DFT results

Q: What does RPBE at r2SCAN's lattice give for a silicon–vacancy defect pair (Si$_{Hf}$–V$_{O}$) in tetragonal hafnium orthosilicate (HfSiO$_{4}$) (space group I4$_{1}$/amd) (defect charge +2, Cs point symmetry)?
A: The mean bond length d_Si–O from the defect Si to its 6 nearest O atoms (96-atom host supercell) is 1.876 angstrom.